Computed values

Ag₅BiO₅ (C2/m), +0.8% equibiaxial strain in (001); DFT-PBEsol; density of states within about 0.4 eV of the Fermi energy 0.346 states/eV per atom; energy difference ΔE with respect to the unstrained lattice 0.541 meV atom⁻¹; average in-plane normal stress (+ tensile, − compressive) 0.823 GPa
TiIr (Pmma); vdW-DF3-opt2; density of states within about 0.4 eV of the Fermi energy 0.822 states/eV per atom
zirconium dodecaboride (ZrB₁₂) (Fm3̄m); DFT (LDA); density of states within about 0.4 eV of the Fermi energy 0.102 states/eV per atom
La₄PdPt₃Si₄ (P1), Cm-type ordering; DFT (r2SCAN); density of states within about 0.4 eV of the Fermi energy 0.601 states/eV per atom; relative energy E_rel (reference: C2 ordering) 0.420 meV atom⁻¹
MoO2 (Pa-3), on the lattice of RuO2; WC; density of states within about 0.4 eV of the Fermi energy 0.600 states/eV per atom; spin polarization near the Fermi level 18.87 %; largest local spin magnetic moment μ_spin 1.338 μB
Zn2Co (C2/m); DFT (LDA); density of states within about 0.4 eV of the Fermi energy 0.821 states/eV per atom
Hf2SeS (P-3m1); hybrid DFT (HSE06); density of states within about 0.4 eV of the Fermi energy 0.250 states/eV per atom
SrCo2Al9 (P6/mmm); BEEF-vdW; density of states within about 0.4 eV of the Fermi energy 0.203 states/eV per atom
Mn₁₃Fe₃ (Amm2), +1.2% equibiaxial strain in (100); DFT-PBEsol (remark: doubtful); density of states within about 0.4 eV of the Fermi energy 1.233 states/eV per atom; spin polarization near the Fermi level -9.33 %; largest local spin magnetic moment μ_spin 1.501 μB; energy difference ΔE with respect to the unstrained lattice 2.675 meV atom⁻¹; average in-plane normal stress (+ tensile, − compressive) 3.250 GPa
Fe₄Pt₆CoNi (P4/mmm), P = 6 GPa; hybrid DFT (HSE06); density of states within about 0.4 eV of the Fermi energy 0.404 states/eV per atom; spin polarization near the Fermi level -46.33 %; largest local spin magnetic moment μ_spin 3.431 μB
CrAl12 (Im-3); DFT (LDA); density of states within about 0.4 eV of the Fermi energy 0.393 states/eV per atom
tetragonal Mo5Si3 (I4/mcm), +1.5% uniaxial strain along [110]; DFT (r2SCAN); density of states within about 0.4 eV of the Fermi energy 0.611 states/eV per atom; energy difference ΔE with respect to the unstrained lattice 3.591 meV atom⁻¹; uniaxial stress (tension positive) 5.435 GPa
Au₃AgIn₃Sb₂ (C222); DFT (r2SCAN); density of states within about 0.4 eV of the Fermi energy 0.327 states/eV per atom; relative energy E_rel (reference: I4̄m2 ordering) 2.484 meV atom⁻¹
Y₂BiTe (Fd3̄m); SOGGA; density of states within about 0.4 eV of the Fermi energy 0.430 states/eV per atom
HfZr3Co4Pt4In4 (P-43m); mBEEF; density of states within about 0.4 eV of the Fermi energy 0.248 states/eV per atom; spin polarization near the Fermi level 49.79 %; largest local spin magnetic moment μ_spin 1.789 μB
Cr₃NiN (P4̄m2); DFT (LDA); density of states within about 0.4 eV of the Fermi energy 1.237 states/eV per atom